Calculations on bismuth zinc oxyborate (Bi2ZnB2O7) in Pba2 with HSE06, corrected for spin-orbit coupling yield a formation energy of -1.74 eV atom⁻¹.